compound; symmetry; system; functional; remark; result
CaPd2SiP; I4mm, No. 107; -; DFT (PBEsol); -; enthalpy of formation -0.9 eV atom⁻¹
InGaO2; R-3m, No. 166; -; DFT-LDA; doubtful: it includes the strain energy of another functional's geometry; enthalpy of formation -1.7 eV atom⁻¹
potassium hexahydridosilicate; Fm-3m, No. 225; neutral silicon vacancy (V_{Si}), 36-atom supercell, referenced to the pure elements; DFT (PBEsol); -; formation energy E_f 1.7 eV
W2Mo; Cmmm; neutral Mo vacancy, 24-atom cell, W-rich; hybrid DFT (HSE06); doubtful: it includes the strain energy of another functional's geometry; formation energy E_f 4.2 eV
NiYb; Pnma, No. 62; (010) surface plane, thickness t = 5.8 Å; HISS+SOC; doubtful: it includes the strain energy of another functional's geometry; specific surface energy 1.0 J m⁻²
In2Ga2S3Se3; R3, No. 146; neutral sulfur vacancy (V_{S}), 40-atom supercell, referenced to the pure elements; hybrid DFT (HSE06); doubtful: it includes the strain energy of another functional's geometry; formation energy E_f 2.5 eV
Ga2SeS; R3m; sheet, 2 layers; HSE06@PBE; doubtful; VBM depth below vacuum 6.4 eV
Zr2TiRe8Al; P3m1, No. 156; -; DFT (r2SCAN); -; enthalpy of formation -0.3 eV atom⁻¹
ZnInNO; Pca2_1, No. 29; -; DFT (r2SCAN); -; enthalpy of formation -0.8 eV atom⁻¹
Ti4NiGe3; I4/mcm, No. 140; (101) surface plane, thickness t = 11.0 Å; HISS; -; calculated E_g 0.0 eV
Au4InSn2; Pbam, No. 55; (010) surface plane, thickness t = 15.6 Å; MS-PBEl; -; density of states within about 0.2 eV of the Fermi energy 0.333 states/eV per atom
ZrTi3Co4Ge4; Cm, No. 8; -; r2SCAN+rVV10; -; enthalpy of formation -0.5 eV atom⁻¹
LaYAl2; P4/mmm, No. 123; substitutional cadmium on the aluminum site (Cd_{Al}), sublattice concentration 1/16; hybrid DFT (HSE06); -; ΔE_sub 0.1 eV
WMoC2; Imm2; (100) surface, 5.8 Å film; hybrid DFT (HSE06); -; work function φ 4.5 eV
TiGaF6; R-3, No. 148; -; r2SCAN+rVV10; -; "spin polarization near the Fermi level 100 %; highest spin moment of any atom 0.788 Bohr magnetons"
Ru2Ni5Ge2Si2; P3m1, No. 156; substitutional aluminum on the nickel site (Al_{Ni}) (next to 1 Ge, 3 Ni, 6 Ru and 4 Si), sublattice concentration 1/15; r2SCAN+SOC; -; density of states within about 0.4 eV of the Fermi energy 0.488 states/eV per atom